r²SCAN+rVV10 predicts that antiperovskite Nd$_3$SnN (remark: metallic, and in good metals electrons carry most of the heat) has a B/G of 1.57, a longitudinal speed of sound of 4.62 km/s, a shear wave velocity of 2.71 km/s, a v$_m$ of 3.00 km/s, a Debye temp. of 307 K and a κ$_L$,min of 0.66 W/m-K.
DFT (r2SCAN) gives the calcium iridium germanide CaIrGe [P4/nmm] (remark: metallic, and in good metals electrons carry most of the heat) a B/G of 1.58, a longitudinal speed of sound of 4.24 km/s, a shear wave velocity of 2.48 km/s, a v$_m$ of 2.75 km/s, a Debye temp. of 301 K and a κ$_L$,min of 0.69 W/m-K.
DFT (r2SCAN) predicts that the Ca-Ag-Zn-Ga compound CaAgZn$_2$Ga$_2$ [P-3m1] (remark: metallic, and in good metals electrons carry most of the heat) has a B/G of 1.85, a longitudinal speed of sound of 4.22 km/s, a shear wave velocity of 2.36 km/s, a v$_m$ of 2.63 km/s, a Debye temp. of 294 K and a κ$_L$,min of 0.70 W/m-K.
DFT (r2SCAN) predicts that the strontium iron germanide SrFeGe$_2$ [P2$_1$/m] (remark: metallic, and in good metals electrons carry most of the heat) has a B/G of 2.15, a longitudinal speed of sound of 4.20 km/s, a shear wave velocity of 2.25 km/s, a v$_m$ of 2.51 km/s, a Debye temp. of 271 K and a κ$_L$,min of 0.64 W/m-K.